Calculated properties

crystal, symmetry, system, theory, remark, result, measured
monoclinic SrCaFeN2 (strontium calcium iron nitride), #12, -, AK13, -, magnetization M 0.00 μB/atom, -
monoclinic CoCrRhSe4 (cobalt chromium rhodium selenide), #8, spins parallel, MS-B86bl, -, maximum local spin moment 2.761 μ_B, -
monoclinic Ti6Si2BC, #12, -, PET-OMat-S (machine-learned potential), -, ΔHf -0.71 eV/atom, -
tetragonal Hf3GeO8, #121, -, WC, -, calculated Eg^dir 4.669 eV, -
hexagonal silicon dioxide, #182, -, DSH, -, strong-absorption onset (α = 10 μm⁻¹) 12.66 eV; optical reflectivity at a wavelength of 589 nm 2.232 %; refractive index at 589 nm 1.351; Im(ñ) at 589 nm 0.000; refractive index at 193 nm 1.389; Im(ñ) at 193 nm 0.000, "SiO2 (amorphous, fused silica glass): refractive index = 1.458 (at 589 nm)"
orthorhombic IrSeBr, #59, at 3 GPa, r2SCAN+rVV10, -, volume 21.7 A^3/atom, -
Sr2MnNbO6, Fm-3m, started as I4/mmm, SOGGA, -, magnetization M 0.20 μB/atom, -
PbBeZn2Se4, P3m1, -, PBEsol, -, ΔHf -0.52 eV/atom, -
tetragonal Sc2In3Al2N7 (scandium indium aluminum nitride), #107, -, r2SCAN, -, volume 11.3 A^3/atom, -
rhombohedral elemental fluorine, #166, at 6 GPa, r2SCAN+D3(BJ), doubtful: two programs disagree under rVV10, volume 10.7 A^3/atom, -
monoclinic TiSeS4, #10, -1.2% biaxial strain in the (100) plane, LDA, doubtful: it relaxed to a cell whose proportions differ from the given one's by over 8%, volume 18.5 A^3/atom, -
hexagonal RbLiCrO4 (rubidium lithium chromium oxide), #173, -, PBEsol, -, ΔHf -2.08 eV/atom, -
tetragonal MgAg2MoSe4 (magnesium silver molybdenum selenide), #82, -, AM05, not the ground state, ΔHf -0.25 eV/atom, -
MnP-type WP, Pnma, -, HSE06, -, D(E) averaged from about 0.2 eV below to about 0.2 eV above EF 0.287 states/eV per atom, -
γ-titanium monoaluminide, -, +0.75% uniaxial strain along [110], PBEsol, without LO-TO splitting, highest optical phonon frequency at Γ 312 cm-1, -
rhombohedral AgBC4PN3, #160, "+2.4% uniaxial strain along [11-20], other dimensions held", r2SCAN, -, calculated Eg^dir 4.162 eV, -